| crystal | space group | system | theory | remark | result |
|---|---|---|---|---|---|
| N_2O≡Si• dangling bond with added F, near the Si2N2O/Si(001) interface | - | 3.5 Å into the amorphous Si2N2O from interface 1 | HISS | one site in one model; the site was built around H, so may be tight; a lower structure may be missing; not checked against measurements | passivation energy relative to F2 molecules (negative if exothermic) with the Fermi level at Si midgap -6.10 eV; passivation energy with HF, releasing 1/2 H2 (negative if exothermic, Fermi level at Si midgap) -3.06 eV |
| monoclinic HfO2(001) between Ti3AlC(001) electrodes | - | Al atom (bonded to 1 F at 1.90 Å and 8 Ti at 2.65 to 3.16 Å; bonded to the added F; 4.1 Å into the electrode from the electrode's outer plane) at interstitial F (4.1 Å into the electrode from the electrode's outer plane) in a stack | r2SCAN | one small model of the interface; the stack's own moments are left out | Bader atomic charge QB(Al) in the electronic ground state -0.75 e |
| sapphire (aluminium oxide) | - | H interstitial defect adjacent to a substitutional Ga impurity at the Al site, net spin 1 μB at charge 0 and 0 μB at charge -1 | HISS | one charge is never the lowest (negative U); such barriers missed their lab check, and real ones can be far lower | classical thermal barrier for electron capture from the 1D configuration-coordinate model, starting charge state 0 0.34 eV; Eb (Marcus), electron capture, q = 0 0.34 eV; classical activation energy for hole capture at charge -1, from the CC diagram 1.30 eV; hole capture barrier from Marcus theory (initial charge state -1) 0.79 eV |
| α-cristobalite SiO2(101) with 4.9 single silanols per nm² | - | etch step (*O)3SiF + HF(g) + H2O(g) → (*O)2SiF2 + *OH + H2O(g) (HF breaking the Si-O back bond, with H2O as the proton's relay; biaxially strained by -2%), 1.57 nm² cell | RPBE//r²SCAN+rVV10 | not checked against measurements; a better way to the gas may need less | desorption energy of the gas-phase product 0.34 eV |
| clean (010) surface of β-Ga2O3 | - | surface Ga atom (bonded to 3 O, and to O of the adsorbate; 0.2 Å below the adsorbate-free surface's top heavy atom) beside intact adsorbed MeOH, coverage 0.73 per nm² | r²SCAN ΔSCF on r²SCAN+rVV10 geometries | its lab check passed, but had no case like this; the surface is metastable, as it has a lower form | Ga 2p3/2 BE shift from the substrate signal -0.16 eV; Ga 2p3/2 initial-state shift vs. the substrate line -0.24 eV; Ga 2p3/2 core-level shift from the substrate line (final-state part only) 0.08 eV |
| AlSb (110) surface, otherwise clean | - | reaction H2(g) + Cl* → H* + HCl(g) (exchange with a surface group; the molecule's H atom bonds to the surface group's Cl atom, and the rest of the molecule stays on the surface) at a surface Al atom, a neighbouring Sb bears H, 1.61 nm² cell | RPBE//r²SCAN+rVV10 | not checked against measurements | activation energy from the start of the reaction path 1.64 eV; TS energy vs. separated reactants 1.67 eV; overall barrier height, largest energy difference between any state and a later, higher one, counting desorption 1.67 eV |
| near-interface N_O in an a-SiO2/a-InGaZnO4 stack | - | 6.3 Å into the amorphous InGaZnO4 from interface 2 | HISS | one site in one model; the glass itself may hold the carrier; includes a wider rearrangement of the stack; the same calculation in HSE06 missed its lab check | +2/-1 trap level above the valence band edge of amorphous InGaZnO4 2.83 eV |
| bare Ru(0001) surface | - | band of the antisymmetric Ru-N stretch of N bonded to C and three Ru (2 modes per cell) at the reacting site after the step NMe2* → NMe* + CH3* (earlier: NMe2 is adsorbed alone), 1.0 nm² cell | rev-vdW-DF2 | the product may have lower forms | average length of the bonds undergoing the stretching vibration 2.017 angstrom |
| 4H-SiC(11-20) passivated with hydrogen except at the sites involved | - | reaction CH3* + H* → CH2* + H2(g) (elimination from an adsorbed fragment; the group's H leaves with the other site's H) at two bonded surface atoms (Si-CH3 and C-H), 1.07 nm² cell | HSE06-D3(BJ)//r²SCAN+rVV10 | not checked against measurements | activation energy Ea 4.67 eV |
| the gas-phase dissociative electron attachment e⁻ + Ti(NMe2)3(SMe) → Ti(NMe2)2(SMe)⁻ + NMe2 | - | - | ωB97M-V//ωB97X-D3(BJ) | not checked against measurements | 0 K thermochemical limit for the reaction 2.69 eV |
| initially clean Cu(111) with 18.2 Cl atoms added per nm² | - | recoil ejection of Cl from the surface, kick along the outward normal to the Cl atom, which has 2 Cl-Cu bonds to the surface and is outermost, 0.66 nm² cell at 0 K, one trajectory after a recoil of 4.337 eV | r²SCAN molecular dynamics | - | Cl restoring force (t = 10.64 fs) 2.03 eV/Å; Cl restoring force (t = 23.57 fs) 2.05 eV/Å; Cl restoring force (t = 39.36 fs) 1.49 eV/Å; Cl restoring force (t = 58.95 fs) 0.80 eV/Å; Cl restoring force (t = 78.18 fs) 0.42 eV/Å |
| vacuum-separated ZrO2 (001) slab containing 6 cation layers and constructed from the monoclinic structure (space group P21/c) | - | 2×1 cell, bare, doped with 2 Gd for Zr and 1 O vacancy per 54 Å² cell, dopants in the outermost cation layer | PBEsol on r²SCAN+rVV10 geometries | the same calculation in r2SCAN+rVV10 missed its lab check; includes the doped film's leaving its phase with the dopants in the middle | seg. energy w.r.t. mid-slab (favorable if negative) -0.222 eV per Gd |
| t-ZrO2 (P42/nmc) with 1.56% C on the anion sites and 1.56% compensating O vacancies (per O site) | - | stress-free, Zr32CO62 cell | r²SCAN+rVV10 | - | Born effective charge Z* of Zr (average) 5.42 e; Born effective charge Z* of O (average) -2.74 e; Born effective charge Z* of C (average) -3.54 e |
| NbN | P-6m2 | Hf on Nb's site, rich limits set by the pure elements or spontaneous vacancies, ignoring other compounds | PBEsol on r²SCAN geometries | not checked against measurements | Hf impurity formation energy in the Nb-rich limit, referenced to bulk Hf -0.37 eV; Hf impurity formation energy in the N-rich limit, referenced to bulk Hf -3.03 eV |
| SiH3N(CH3)2* → SiH2N(CH3)2* + H* step on RhSi(011) with Si termination, MnP prototype, axes b < a < c, and 20.2 Rh per nm² preadsorbed | - | 1.58 nm² cell | RPBE//rev-vdW-DF2 | the path may rise further; only an estimate, as no saddle converged; a reactant or product has no intact minimum | Ea,app (from the gas-phase reactant) 0.23 eV |
| rutile (titania) | - | substitutional Mg impurity at the Ti site adjacent to a substitutional F impurity at the O site, charge 0, spin 1/2, about C1 symmetry, nucleus: O with 3 Ti at 1.92 to 2.05 Å, 2.77 Å from the atom with the most spin, mean of 2 alike | HSE06 | this charge is never the stable one | ¹⁷O HFC principal value Aii (lowest in magnitude) 0.08 MHz; principal component of A(¹⁷O) with the second-largest magnitude 0.16 MHz; ¹⁷O principal hyperfine coupling constant (largest in magnitude) -9.45 MHz; core spin-polarisation contribution to A_iso(¹⁷O) 2.53 MHz |